Calculated properties

Calculations on CuNiY (space group Pmma, orthorhombic) (+2% biaxial strain parallel to (100)) with r2SCAN yield a volume of 17.9 Å³ per atom.
With r2SCAN, we obtain for HfKO₆TiY (space group F4̄3m, cubic) a volume of 12.5 Å³ per atom.
With rVV10, we obtain for 3R-tantalum carbosulfide (space group R3̄m, rhombohedral) (+2% biaxial strain parallel to (0001)) a volume of 16.7 Å³ per atom.
Calculations on ZrTiVN4 (space group Cmc21) with HSE06 yield a volume of 10.0 Å³ per atom.
With PBEsol, we obtain for Ti3V2Hf3 (space group Immm) (at 4 GPa) a volume of 16.8 Å³ per atom.
With HSE06, we obtain for PtPdGe2 (space group Pmn21) a volume of 16.1 Å³ per atom.
Calculations on Pb3CdS4 (space group I4/mmm) with MACE-MPA-0 (machine-learned potential) yield a volume of 25.7 Å³ per atom.
Calculations on zincblende beryllium sulfide (-1% biaxial strain parallel to (001)) with PBEsol+D3(BJ) yield a volume of 13.7 Å³ per atom.